Ir2PtNiAl4 in P4mm
functional: BLYP
DOS near E<sub>F</sub> (about ±0.4 eV): 0.286 states/eV per atom

Sr<sub>2</sub>Rh<sub>4</sub>Sn<sub>3</sub>Bi in P-4m2, neutral strontium vacancy (V<sub>Sr</sub>), 30 atoms/cell
functional: DFT (PBEsol)
DOS near E<sub>F</sub> (about ±0.4 eV): 0.571 states/eV per atom

Ba2F5 in Ibam, Cl substituting for F (site 2 of 3), 10% Cl
functional: DFT-LDA
DOS near E<sub>F</sub> (about ±0.4 eV): 0.387 states/eV per atom

Zr<sub>2</sub>Ti<sub>4</sub>MoN<sub>7</sub> in P-1, neutral titanium vacancy (V<sub>Ti</sub>) (site 2 of 2), 42 atoms/cell
functional: r2SCAN meta-GGA
DOS near E<sub>F</sub> (about ±0.4 eV): 0.386 states/eV per atom

HfNi6Si4 in P-6m2, neutral Ni vacancy (12-fold site), 33-atom cell
functional: rMS-RPBEl
remark: doubtful: the average over energy may be far from the value at the Fermi level itself, and can even change the other way
DOS near E<sub>F</sub> (about ±0.4 eV): 0.466 states/eV per atom

Hf<sub>3</sub>ZrSe<sub>3</sub>Te<sub>5</sub> in P3m1
functional: r2SCAN meta-GGA
DOS near E<sub>F</sub> (about ±0.4 eV): 0.158 states/eV per atom

ScRuGa in P-62m, neutral gallium vacancy (V<sub>Ga</sub>) (next to 3 Ru and 6 Sc), 27 atoms/cell
functional: r2SCAN meta-GGA
DOS near E<sub>F</sub> (about ±0.4 eV): 0.504 states/eV per atom

NbWO<sub>4</sub> in I4<sub>1</sub>md
functional: v2-sregTM
DOS near E<sub>F</sub> (about ±0.4 eV): 0.326 states/eV per atom

Mg<sub>4</sub>La<sub>2</sub>AuAg in Amm2, tin substituting for magnesium (Sn<sub>Mg</sub>) (next to 2 Ag, 1 Au, 5 La and 4 Mg), 1 out of 16
functional: AM05
DOS near E<sub>F</sub> (about ±0.4 eV): 0.644 states/eV per atom

Ti2Ag in I4/mmm, Si substituting for Ag, 1 in 9
functional: HSE06 hybrid DFT
DOS near E<sub>F</sub> (about ±0.4 eV): 0.482 states/eV per atom

LaRh<sub>2</sub>B<sub>2</sub>N in I4/mmm
functional: HISS
DOS near E<sub>F</sub> (about ±0.4 eV): 0.103 states/eV per atom

CaNi<sub>4</sub>Au<sub>8</sub> in C2/m, gallium substituting for gold (Ga<sub>Au</sub>) (14-fold site), 1 out of 16
functional: r2SCAN meta-GGA
DOS near E<sub>F</sub> (about ±0.4 eV): 0.700 states/eV per atom

Ti<sub>2</sub>AlN in P6<sub>3</sub>/mmc, silver substituting for aluminum (Ag<sub>Al</sub>), 12.5% Ag doping
functional: HSE06 hybrid DFT
DOS near E<sub>F</sub> (about ±0.4 eV): 0.338 states/eV per atom

Ba<sub>3</sub>Pt<sub>4</sub>Sn<sub>4</sub> in I-42m
functional: vdW-DF
DOS near E<sub>F</sub> (about ±0.4 eV): 0.627 states/eV per atom

ScAuGa in P-62m, zinc substituting for gallium (Zn<sub>Ga</sub>), 16.7% Zn doping
functional: vdW-DF-C09
remark: doubtful
DOS near E<sub>F</sub> (about ±0.4 eV): 0.383 states/eV per atom

Ti6Ru7Al16 in Fm-3m, neutral Ti vacancy, 29-atom cell
functional: DFT (PBEsol)
DOS near E<sub>F</sub> (about ±0.4 eV): 0.639 states/eV per atom